Crystal; Symmetry; Functional; Remark; Enthalpy of formation [eV per atom]
LaYMo2B2N2; P4mm; DFT (LDA); -; -1.04
Mg4ScAg; P4/mmm, tetragonal; hybrid DFT (HSE06); -; -0.09
Sr2Sb2O2S3; C2/m, monoclinic; r2SCAN+rVV10; -; -1.78
Sn2Se5; C2/m, monoclinic; DFT (PBEsol); -; -0.16
SrTaO3; Imma; MACE-MPA-0 (machine-learned potential); -; -3.02
YAuNi; Imma, orthorhombic; DFT (r2SCAN); -; -0.51
ZnCdAl2I8; P1, triclinic; SevenNet-l3i5+D3(BJ) (machine-learned potential); -; -0.84
SrScPt2Ga2; P-3m1, trigonal; r2SCAN+rVV10; doubtful: it includes the strain energy of another functional's geometry; -1.05
KGaSnSeS3; P1; AM05; doubtful: it includes the strain energy of another functional's geometry; -0.68
TiZrBi; I4/mmm, tetragonal; DFT (PBEsol); -; -0.23
ZrNiB4; Cmmm, orthorhombic; PET-OMat-S (machine-learned potential); -; -0.58
Y3Hf2ZrP6; C2/m, monoclinic; DFT (PBEsol); -; -1.54
ordered Ti2In0.5Al0.5; P-6m2, hexagonal; SOGGA11; -; -0.20
LaScCu2; Fm-3m, cubic; TPSS; -; -0.07
Y3NiAg2; P4/mmm, tetragonal; DFT (PBEsol); -; -0.34
Zn2In2O5; R3m; DFT (LDA); -; -1.65